First-principles data

| compound | symmetry | case | theory | remark | result | measured |
|---|---|---|---|---|---|---|
| delafossite InAgO2 | R-3m | +3.38% shear strain between [1-100] and [11-20] | r²SCAN | doubtful | hole eff. mass (directional harmonic avg.) 0.855 m₀ | - |
| monoclinic CsRbK2Cl4 | P2/m | - | PBEsol | doubtful | hole eff. mass (directional harmonic avg.) 1.737 m₀ | - |
| cinnabar-type HgSe | P3221 | +1.2% shear strain between [11-20] and [1-100] | TASK | - | hole eff. mass (directional harmonic avg.) 1.131 m₀; median ħω of optical transitions 4.366 eV | unstrained HgSe (zinc blende, F-43m): hole mass 0.78 m_e |
| BaPbAl4Se4Te4 | C222 | - | AM05 | - | hole eff. mass (directional harmonic avg.) 0.489 m₀; median ħω of optical transitions 4.325 eV | - |
| monoclinic C3H6MoN2O6 | P2_1/m | - | r²SCAN | doubtful: the result may have an error that comes from the set-up or the analysis | hole eff. mass (directional harmonic avg.) 7.026 m₀ | - |
| C8H18N2S4 | C2/m | - | rVV10 | - | hole eff. mass (directional harmonic avg.) 2.798 m₀ | - |
| trigonal LaZrSbO6 | P312 | - | vdW-DF-C09 | doubtful | hole eff. mass (directional harmonic avg.) 2.708 m₀ | - |
| rhombohedral Pb3CdSnTe5 | R3m | - | r²SCAN | - | hole eff. mass (directional harmonic avg.) 0.197 m₀ | - |
| tetragonal Ga2Te5 | I4/m | uniaxial strain ε = +1% along [100] | MS-PBEl | doubtful | hole eff. mass (directional harmonic avg.) 0.417 m₀ | - |
| hexagonal WSSe | P-6m2 | -1% equibiaxial strain in (0001) | LDA | - | hole eff. mass (directional harmonic avg.) 0.799 m₀ | - |
| Ag3CuY4Te8 | P-4 | - | PBEsol | doubtful | hole eff. mass (directional harmonic avg.) 3.728 m₀ | - |
| monoclinic C7H4BrNSe | P2_1 | - | LDA | - | hole eff. mass (directional harmonic avg.) 5.356 m₀ | - |
| cubic LaAlF6 | Fm-3m | +2% strain along [110], no Poisson relaxation | HSE06 | doubtful | hole eff. mass (directional harmonic avg.) 5.783 m₀ | - |
| orthorhombic NaHCl2 | Pnnm | uniaxial strain ε = +4.5% along [010] | TASK | - | hole eff. mass (directional harmonic avg.) 1.869 m₀ | - |
| orthorhombic GeSi2O6 | C222 | - | r²SCAN | doubtful | hole eff. mass (directional harmonic avg.) 3.001 m₀ | - |
| monoclinic MgZnSn2P4O16 | C2/m | - | PBEsol | - | hole eff. mass (directional harmonic avg.) 1.927 m₀ | - |